CsKLi2ZrSe4 (No. 3), -3% uniaxial strain parallel to [100] by DFT-r2SCAN → volume 30.5 Å³/atom
GeH2 (No. 96) by DFT (LDA) → volume 11.2 Å³/atom
RuO4 (No. 121), at 6 gigapascals by HSE06+D3 → volume 12.7 Å³/atom
SiN (No. 58) by MS0 → volume 12.5 Å³/atom